First-principles data

[PBE0@PBE] Si3Ge3N8 (space group Pm), -1.5% biaxial strain in the (001) plane: computed E_gap = 5.73 eV